Computed values

Q: What does HSE06 give for Mo₃TiC₂P₂ [No. 156]?
A: The E_form is -0.5 eV per atom.

Task: estimate the PBEsol result for Al₂GaNiRh₂Ti₃ [No. 38] (remark: without LO-TO splitting).
Answer: highest Γ-point phonon frequency 355 cm⁻¹

Task: estimate the r²SCAN result for MoTi₂ [No. 12].
Answer: ρ(300 K) 60 uOhm cm

Task: estimate the PBEsol result for B19 IrMo.
Answer: near-Fermi-level density of states (DOS, window half-width ≈ 0.2 eV) 0.681 states/eV per atom, average vF 5.678 10⁵ m/s, direction-averaged ωp 7.001 eV and product of resistivity and electron mean free path, averaged over directions 6.644 10⁻¹⁶ Ω m²